{"compound": "Rh2ZnAuBi8", "space_group": "I4/mmm", "method": "LDA", "average DOS within approximately ±0.4 eV of the Fermi level [states/eV per atom]": 0.350}
{"compound": "monoclinic Pb6S5", "space_group": "C2/m", "method": "HSE06", "average DOS within approximately ±0.4 eV of the Fermi level [states/eV per atom]": 0.130}
{"compound": "Sr4CuAuAs2", "space_group": "P4/mmm", "system": "P4/mmm order with 67% unlike pairs", "method": "PBEsol", "remark": "doubtful", "average DOS within approximately ±0.4 eV of the Fermi level [states/eV per atom]": 0.310}
{"compound": "monoclinic CrCoFe6Pt2Ni6", "space_group": "Cm", "method": "r2SCAN", "average DOS within approximately ±0.4 eV of the Fermi level [states/eV per atom]": 0.889, "spin polarization near the Fermi level [%]": -42.16, "maximum local spin moment [μB]": 3.140}
{"compound": "rhombohedral Y8Se3", "space_group": "R-3m", "method": "N12", "average DOS within approximately ±0.4 eV of the Fermi level [states/eV per atom]": 1.097}
{"compound": "triclinic Co9AgCu2", "space_group": "P-1", "system": "-1.5% equibiaxial strain in (001)", "method": "SCAN+rVV10", "average DOS within approximately ±0.4 eV of the Fermi level [states/eV per atom]": 0.714, "spin polarization near the Fermi level [%]": -64.94, "maximum local spin moment [μB]": 1.923}
{"compound": "orthorhombic Pb2SnNb3O9", "space_group": "Cmmm", "method": "PBEsol", "average DOS within approximately ±0.4 eV of the Fermi level [states/eV per atom]": 0.366}
{"compound": "NbWSe5", "space_group": "P21/m", "system": "+1.6% biaxial strain in the (100) plane", "method": "r²SCAN+rVV10", "average DOS within approximately ±0.4 eV of the Fermi level [states/eV per atom]": 0.183, "ΔE vs. the undeformed cell [meV per atom]": 4.827, "⟨σ∥⟩ (tension positive) [GPa]": 2.234}
{"compound": "cubic VAu3", "space_group": "Pm-3m", "system": "parallel spin configuration", "method": "WC", "average DOS within approximately ±0.4 eV of the Fermi level [states/eV per atom]": 0.994, "spin polarization near the Fermi level [%]": 53.11, "maximum local spin moment [μB]": 2.513}
{"compound": "monoclinic Mn5B2", "space_group": "C2/c", "system": "+1% strain applied along the [010] axis", "method": "PBEsol", "average DOS within approximately ±0.4 eV of the Fermi level [states/eV per atom]": 1.086, "spin polarization near the Fermi level [%]": 8.30, "maximum local spin moment [μB]": 1.054, "ΔE vs. the undeformed cell [meV per atom]": 0.748, "uniaxial stress (tension positive) [GPa]": 2.699}
{"compound": "cubic Bi2Ir2O7", "space_group": "Fd-3m", "system": "+0.75% equibiaxial strain in (111)", "method": "r²SCAN-L", "average DOS within approximately ±0.4 eV of the Fermi level [states/eV per atom]": 0.362, "ΔE vs. the undeformed cell [meV per atom]": 1.260, "⟨σ∥⟩ (tension positive) [GPa]": 2.340}
{"compound": "orthorhombic Y2ScZn6Al6", "space_group": "Fmmm", "system": "uniaxial ε_[001] = +2.4%, ε⊥ = 0", "method": "PBEsol", "average DOS within approximately ±0.4 eV of the Fermi level [states/eV per atom]": 0.296, "ΔE vs. the undeformed cell [meV per atom]": 5.129, "uniaxial stress (tension positive) [GPa]": 3.573}
{"compound": "Ta3WTi2C6", "space_group": "P-3m1", "system": "+1% uniaxial strain along [11-20]", "method": "optB88-vdW", "average DOS within approximately ±0.4 eV of the Fermi level [states/eV per atom]": 0.336}
{"compound": "cubic Sc3Te4", "space_group": "I-43d", "method": "r2SCAN", "average DOS within approximately ±0.4 eV of the Fermi level [states/eV per atom]": 0.878}
{"compound": "triclinic PdPt3Si4", "space_group": "P-1", "system": "-1.5% strain applied along the [100] axis", "method": "HISS+SOC", "average DOS within approximately ±0.4 eV of the Fermi level [states/eV per atom]": 0.195}
{"compound": "tetragonal TiRhPtZn", "space_group": "I-4m2", "method": "AM05", "average DOS within approximately ±0.4 eV of the Fermi level [states/eV per atom]": 0.590}
{"compound": "trigonal Bi3TiAl2O9", "space_group": "P-3m1", "method": "rMS-RPBEl", "remark": "doubtful: the cells may be in different spin or electronic states, so their differences needn't come from the stated change", "average DOS within approximately ±0.4 eV of the Fermi level [states/eV per atom]": 0.240}
{"compound": "tetragonal Sc6Ru4FeCo", "space_group": "P4/mmm", "system": "uniaxial ε_[100] = +3%, ε⊥ = 0", "method": "PBEsol", "average DOS within approximately ±0.4 eV of the Fermi level [states/eV per atom]": 0.915, "spin polarization near the Fermi level [%]": -19.81, "maximum local spin moment [μB]": 1.964, "uniaxial stress (tension positive) [GPa]": 6.292}
{"compound": "Mg5Pt6Al", "space_group": "Immm", "method": "mBEEF", "average DOS within approximately ±0.4 eV of the Fermi level [states/eV per atom]": 0.221}
{"compound": "Co6NiTi2Si2", "space_group": "P3m1", "method": "HSE06", "average DOS within approximately ±0.4 eV of the Fermi level [states/eV per atom]": 0.493}
{"compound": "TiNbRh6In4", "space_group": "Fmmm", "method": "HISS", "average DOS within approximately ±0.4 eV of the Fermi level [states/eV per atom]": 0.358}
{"compound": "Ta4CrW3N4", "space_group": "I4mm", "system": "+1.5% biaxial strain in the (001) plane", "method": "v2-sregTM", "average DOS within approximately ±0.4 eV of the Fermi level [states/eV per atom]": 0.312}
{"compound": "orthorhombic In2BiS4", "space_group": "Imma", "system": "+1.5% strain applied along the [010] axis", "method": "r2SCAN", "remark": "doubtful: the average over energy may be far from the value at the Fermi level itself, and can even change the other way", "average DOS within approximately ±0.4 eV of the Fermi level [states/eV per atom]": 0.254}
{"compound": "triclinic ordered CdGeP0.5As0.5Bi", "space_group": "P1", "method": "PBEsol", "average DOS within approximately ±0.4 eV of the Fermi level [states/eV per atom]": 0.142}